Computed values

According to HLE17, hexagonal diamond silicon (+1% axial strain in the [0001] direction) has a calculated smallest direct gap of 1.851 eV. Measurements on unstrained Si (diamond, Fd-3m) find a smallest direct gap of 3.3 eV (300 K).

At the r2SCAN level, tetragonal tungsten trioxide (space group #130) ((001) in-plane biaxial strain of +1%) shows a highest zone-centre vibration of the computed cell of 1076 cm⁻¹, an energy relative to the unstrained cell of 1.416 meV/atom and a mean in-plane stress, positive in tension of 1.610 GPa.